First-principles data

| Formula | Space group | Case | Method | Remark | Result |
|---|---|---|---|---|---|
| Cu2GaBS4 | I-4, No. 82 | substitutional fluorine impurity at the sulfur site, at the chemical potential limit most favorable to the defect | r²SCAN with HSE06 band edges | further charges may be stable | E_form at the VBM (q = +1) 0.93 eV; E_form at the VBM (q = 0) 2.25 eV; E_form at the VBM (q = -1) 3.54 eV |
| Sr3YFeO6 | R-3c, No. 167 | (10-11) face, half a layer of Fe termination above O | r²SCAN+U | - | Δz of surface Fe (positive away from the slab center) -0.23 Å |
| Al2O3 | Pna21 | S on O's site, site 4a at 0.02 0.82 0.13 | r²SCAN with HSE06 band edges | further charges may be stable | ZPL (e⁻ capture at q = +1) 5.15 eV; Franck–Condon relaxation energy on electron trapping by the +1 charge state 1.46 eV; ⟨ħω⟩ (e⁻ capture, initial q = +1) 71 meV; lower bound on the electron–phonon coupling strength (Huang–Rhys S) for electron capture at defect charge +1 20.6; classical NMP barrier (e⁻ capture, initial charge state +1) 2.33 eV; vertical emission energy for radiative electron capture by the +1 state 3.69 eV |
| Zr3AlC | Cmcm | (010) surface, ending in 2 Zr over Zr | r²SCAN | - | work function Φ 3.5 eV |
| KInP2O7 | P21/c, No. 14 | (001) face, half a layer of O termination above O | r²SCAN | - | surface energy σ 0.6 J m⁻² |
| CrO2 | Pnma, No. 62 | - | r²SCAN | - | site-projected magnetic moment of Cr 1.80 Bohr magnetons |
| NbPd9Cu2 | P4/mmm, No. 123 | neutral vacancy on the palladium sublattice, Wyckoff 2e, x = 0, y = 0.5, z = 0.5, palladium-rich growth conditions | r²SCAN | - | unrelaxed E_form 1.40 eV; change in net magnetisation 0.0 Bohr magnetons |
| TeO2 | Fdd2, No. 43 | substitutional sulfur impurity at the oxygen site, at the chemical potential limit most favorable to the defect | r²SCAN with HSE06 band edges | further charges may be stable | E_form at the VBM (q = +4) -3.92 eV; E_form at the VBM (q = +2) -0.29 eV; E_form at the VBM (q = +1) 1.32 eV; E_form at the VBM (q = 0) 2.15 eV |
| Mg2PdO4 | Cmmm, No. 65 | (110) face, half a layer of Mg termination above 2 O, from the bulk band edges | HSE | - | ionisation energy 4.6 eV |
| wolframite-type MnMoO4 | P2/c | (010) surface, ending in 2 O over Mn | r²SCAN+U | - | Δz of surface O (positive away from the slab center) 0.02 Å |
| Ba3(BO3)As | P63/mmc | - | r²SCAN with HSE06 band edges | - | p-type pinning energy E_pin(p) − E_VBM -0.50 eV; n-type doping limit (E_CBM − EF) -0.12 eV |
| ZrTi4N | C2/c | (001) surface, ending in half a plane of Zr over Ti | r²SCAN | - | Δz of surface Zr (positive away from the slab center) -0.21 Å |
| tetragonal LaVO4 | - | oxygen interstitial | r²SCAN with HSE06 band edges | - | zero-phonon energy for hole capture at a centre of charge -2 3.32 eV; relaxation energy for hole capture in charge state -2 1.55 eV; average vibrational quantum for hole capture by a center of charge -2 38 meV; lower bound on the Huang–Rhys factor S for hole capture in charge state -2 41.0; classical NMP hole-capture barrier (initial charge state -2) 0.50 eV; emission peak energy for radiative hole capture in charge state -2 1.77 eV |
| BaCa14Mg | Amm2, No. 38 | (011) face, 4 Ca termination above BaCa3 | r²SCAN | - | work function Φ 2.9 eV |
| Ru4Al13 | C2/m, No. 12 | (001) face, half a layer of Al termination above 4 Al | r²SCAN | - | work function Φ 4.1 eV |
| cubic diamond (C) | - | complex of a substitutional sulfur impurity and a substitutional nitrogen impurity | r²SCAN | N_C–S_C(-1) has rearranged away from the named sites | metastable (0/−) level relative to the valence band maximum 3.29 eV |
| Li2O2 | C2/m, No. 12 | vacancy on the lithium sublattice | r²SCAN with HSE06 band edges | further charges may be stable | ZPL (e⁻ capture at q = 0) 2.85 eV; Franck–Condon relaxation energy on electron trapping by the 0 charge state 1.32 eV; ⟨ħω⟩ (e⁻ capture, initial q = 0) 100 meV; lower bound on the electron–phonon coupling strength (Huang–Rhys S) for electron capture at defect charge 0 13.3; classical NMP barrier (e⁻ capture, initial charge state 0) 0.44 eV; vertical emission energy for radiative electron capture by the 0 state 1.52 eV |
| MgZnSe2 | P-4m2, No. 115 | substitutional aluminum impurity at the magnesium site, at the chemical potential limit most favorable to the defect | r²SCAN+rVV10 with HSE06 band edges | further charges may be stable | E_form at the VBM (q = +1) -1.96 eV; E_form at the VBM (q = 0) 0.94 eV; E_form at the VBM (q = -1) 4.37 eV |
| BaAs2 | Pc | (001) surface, ending in BaAs over As, from the bulk band edges | r²SCAN+rVV10 | - | ionisation energy 4.1 eV |
| Cu2AuGaTe4 | I-42m, No. 121 | (102) face, Cu2AuGaTe4 termination above Cu2AuGaTe4 | r²SCAN+rVV10 | - | surface energy σ 0.5 J m⁻² |
| YScZnGa | F-43m, No. 216 | (110) face, YScZnGa termination above YScZnGa | r²SCAN | - | surface energy σ 1.2 J m⁻² |
| TmRhGe | Pnma, No. 62 | (001) face, Tm termination above Ge | r²SCAN | - | surface energy σ 1.8 J m⁻² |
| UO2Cl2 | Pnma, No. 62 | uranium interstitial | r²SCAN with HSE06 band edges | further charges may be stable | spectral width of the emission at room temperature (h⁺ capture, initial q = +1) 0.43 eV |
| SnTe3O8 | Ia-3 | self-trapped electron | r²SCAN | - | self-trapping energy 0.46 eV; depth of the level below the bottom of the conduction band 1.95 eV; lattice deformation energy 1.49 eV; barrier height for site-to-site hopping 0.46 eV |